Simulation summary

Crystal & Space group & Method & Remark & Result \\
\hline
KCu4AsS4 & P21 & r²SCAN+SOC & - & r2SCAN+SOC band gap 1.40 eV \\
Y$_2$CoAs & Amm2 & r2SCAN & - & magnetic moment per atom 0.00 Bohr magnetons per atom \\
Sr$_3$Au$_2$Sn & P4/mmm & r2SCAN & - & reflectivity at 450 nm 35 %; reflectivity at 550 nm 52 %; reflectivity at 633 nm 64 %; reflectivity at 650 nm 65 % \\
MgHfP2 & R-3m & r2SCAN & - & reflectivity at 450 nm 32 %; reflectivity at 550 nm 50 %; reflectivity at 633 nm 55 %; reflectivity at 650 nm 54 % \\
Fe$_4$Ir$_2$GaGe & P$\bar{4}$m2 & r2SCAN & - & N(E$_F$) with SOC 0.55 per eV per atom \\
Y$_6$Pt$_2$S & P2$_1$/c & r2SCAN & - & formation energy from the elements -1.14 eV per atom \\
NiInPuO6 & P-31c & r²SCAN+U & - & density of states effective mass for electrons 4.3 m_e; CB effective density of states at 300 K 2.3e+20 cm^-3; gap to the next-higher conduction band in the same spin channel 0.07 eV; valence-band hole effective mass 13 m_e; valence-band density-of-states effective mass 21 m_e; valence-band effective DOS at 300 K 2.4e+21 cm^-3 \\
MgV$_3$O$_8$ & Cm & r²SCAN+U & - & magnetization 0.085 T \\
BaCu$_2$AlS$_4$ & I222 & HSE06 & - & size of the largest magnetic moment inside any copper atomic sphere 0.28 μB \\
Mg$_2$AgGa & P4/mmm & r2SCAN & metallic, and in good metals electrons carry most of the heat & B/G ratio 2.87; compressional wave velocity 4.21 km s⁻¹; shear sound velocity 2.05 km s⁻¹; mean sound speed 2.31 km s⁻¹; Debye characteristic temperature 261 K; amorphous limit of the lattice thermal conductivity 0.67 W/m·K \\
Hf$_4$Pd$_2$In$_5$ & P2/m & r2SCAN & - & formation energy from the elements -0.41 eV per atom \\
IrCuSn$_2$ & P$\bar{3}$m1 & r2SCAN & - & bulk modulus B$_0$ 115 GPa \\